## NbNiAl$_{2}$(100) surface (space group I-4m2, No. 119), thickness t = 3.8 Å
PBEsol results
surface energy σ: 1.90 J/m2

## wolframite-type ScTaO4 (space group P2/c), Y substituting for Sc, 1 in 4
DD-RSH-CAM results
calculated maximum gap around the Fermi energy: 7.146 eV
calculated energy gap between occupied and unoccupied states: 7.146 eV

## LiCu3 (space group R-3m)
HSE06 results
density of states within about 0.4 eV of the Fermi energy: 0.238 states/eV per atom

## ordered Mg$_{0.5}$Zn$_{0.5}$Te(110) surface (space group I-42d, No. 122), thickness t = 15.5 Å
r2SCAN+rVV10 results
calculated lowest direct bandgap: 2.601 eV

## CdHgSeTe (space group R3m), (11-20) surface, 4.5 Å film
LDA results
conduction band minimum below the vacuum level: 3.94 eV

## AuSnBi (space group F-43m, No. 216), neutral Au-on-Sn antisite defect, 24 atoms per supercell
r2SCAN results
avg. 1NN radial relaxation around the defect (+ outward, − inward): 0.071 Å
maximum change in position of a host atom: 0.120 Å

## Mo$_{5}$B$_{2}$P (space group I4/mcm, No. 140)
SOGGA results
density of states within about 0.4 eV of the Fermi energy: 0.654 states/eV per atom

## Ba4Mg2RhCu (space group P-6m2), Au substituting for Cu, 1 in 4
r2SCAN results
density of states within about 0.4 eV of the Fermi energy: 0.828 states/eV per atom